Simulation summary

* tetragonal Al$_{4}$InPSb$_{4}$(100) surface (I$\bar{4}$), film thickness 19.2 Å: MGGAC electron affinity χ 4.48 eV
* triclinic Nb$_{2}$CuO$_{6}$(100) surface (P$\bar{1}$), film thickness 3.6 Å: r2SCAN+D3(BJ) (remark: not the ground state) electron affinity χ 5.33 eV
* Pb2O3 (P21/c), (001) surface, 3.6 Å film: HISS electron affinity χ 4.10 eV
* trigonal InB$_{2}$P$_{2}$As(11$\bar{2}$0) surface (P3m1), film thickness 7.0 Å: r2SCAN+SOC electron affinity χ 4.46 eV
* BaCuBiSe3 (P21/m), (010) surface, 10.4 Å film: r²SCAN electron affinity χ 3.21 eV
* orthorhombic SnPb$_{2}$Se$_{3}$(010) surface (Cmmm), film thickness 9.1 Å: HISS electron affinity χ 3.66 eV
* monoclinic Bi$_{2}$Ba$_{4}$S(110) surface (C2/m), film thickness 8.9 Å: WC electron affinity χ 2.14 eV
* IrInO4 (P2/c), (001) surface, 7.9 Å film: HSE06 (remark: doubtful) electron affinity χ 6.14 eV
* cubic LuRbFr$_{2}$F$_{6}$(110) surface (Fm$\bar{3}$m), film thickness 6.8 Å: HISS electron affinity χ 1.33 eV
* KPtO6I (P312), (11-20) surface, 7.8 Å film: r²SCAN electron affinity χ 5.40 eV
* monoclinic NbAlO$_{4}$(110) surface (C2/m), film thickness 7.2 Å: PBEsol electron affinity χ 3.43 eV
* rhombohedral NiCaO$_{3}$(11$\bar{2}$0) surface (R$\bar{3}$c), film thickness 5.3 Å: HSE06 electron affinity χ 5.74 eV
* HfS2 (R-3m), sheet, 3 layers: optB88-vdW electron affinity χ 5.51 eV
* orthorhombic Rb$_{2}$TeSe$_{2}$(110) surface (Cmc2$_{1}$), film thickness 6.3 Å: N12-SX electron affinity χ 1.60 eV
* rhombohedral SnAgCl$_{3}$(0001) surface (R$\bar{3}$), film thickness 12.0 Å: HSE06 electron affinity χ 3.35 eV
* rhombohedral AcOH(10$\bar{1}$0) surface (R$\bar{3}$m), film thickness 4.8 Å: HISS electron affinity χ 1.87 eV
* hexagonal BaLiP(11$\bar{2}$0) surface (P6$_{3}$/mmc), film thickness 11.2 Å: r²SCAN electron affinity χ 2.02 eV
* rhombohedral Sb$_{2}$S$_{2}$Te (R3m), 2D slab, layer count 2: rVV10 (remark: doubtful) electron affinity χ 4.39 eV
* rhombohedral BiScTe$_{3}$ (R3m), 2D slab, layer count 2: rVV10 (remark: doubtful) electron affinity χ 5.73 eV
* tetragonal Mg$_{2}$SeTe(110) surface (I$\bar{4}$2d), film thickness 8.8 Å: r2SCAN+D4 electron affinity χ 3.02 eV
* ScI3, Lu substituting for Sc in a sheet, 1 in 8: N12-SX electron affinity χ 3.46 eV
* Pb2CdSSe2 (Imm2), (010) surface, 8.9 Å film: LDA electron affinity χ 4.08 eV
* tetragonal PbSr$_{4}$Se$_{5}$(100) surface (I4/m), film thickness 19.6 Å: r²SCAN electron affinity χ 2.19 eV
* La$_{2}$OS$_{2}$, film, in (010) orientation,, ca. 8 Å thick, in the ordered crystal's own setting, outermost S sites occupied by Se: LDA electron affinity χ 3.29 eV